IrAgSbO$_6$ (P$\bar{3}$1c, No. 163), (10$\bar{1}$0) slab, terminated by Sb (out of IrSb) over a half-occupied layer of O, a half-occupied layer of O, Ir (out of IrSb) and Ag$_2$O$_4$; DFT (r2SCAN); mean tensile surface stress (τ$_{11}$ + τ$_{22}$)/2 0.9 N/m